DFT results

Calculations on the Zn_Sn–N_O complex in cassiterite (SnO2) (charge 0, spin 1/2, about C1 symmetry, nucleus: Sn with 6 O at 2.02 to 2.27 Å, 3.12 Å from the atom with the most spin) with HSE (remark: the isotropic part lacks core polarization) yield a principal ¹¹⁹Sn hyperfine value (smallest in size) of -178 MHz, a principal ¹¹⁹Sn hyperfine value (middle in size) of -179 MHz and a principal ¹¹⁹Sn hyperfine value (largest in size) of -227 MHz.